First-principles data

Within Boltzmann equation in PET-MAD, on a structure that the potential relaxed and DFT didn't, Zn2VN3 (space group Cmc21) (temperature: 300, grain: 20) is found to have a share of the lattice thermal conductivity that is tunnelling between modes at 300 K by the Boltzmann equation in a learned potential of 0.46 %, a share of the heat-carrying phonons' scattering that is by four-phonon collisions at 300 K by the Boltzmann equation in a learned potential of 5.9 %, a free path beyond which half of the heat is carried at 300 K by the Boltzmann equation in a learned potential of 234.0 nm, a lattice thermal conductivity along a at 300 K by the Boltzmann equation in a learned potential of 31.35 W/(m K), a lattice thermal conductivity along b at 300 K by the Boltzmann equation in a learned potential of 31.50 W/(m K) and a lattice thermal conductivity along c at 300 K by the Boltzmann equation in a learned potential of 32.22 W/(m K). BaGa3Sn (space group I4mm) was studied in r²SCAN+rVV10, where its volume equals 24 Å³/atom. Within DFT (r2SCAN), La7Rh5 (space group C2/m) is found to have a London penetration depth without defects in r2SCAN, with any correction for spin-orbit coupling of 88 nm, a coherence length without defects in r2SCAN, with any correction for spin-orbit coupling of 389 nm, a product of λ and the phonons' mean square energy in r2SCAN, with any correction for spin-orbit coupling of 39 meV² and a logarithmic mean energy of the phonons that couple of 6.4 meV. Within DFT (r2SCAN), Pr2BiN (space group P4/nmm) is found to have a density of 7.76 g/cm³, an energy above competing phases of 2 meV/atom and a states at Fermi level of 0.12 per eV per atom.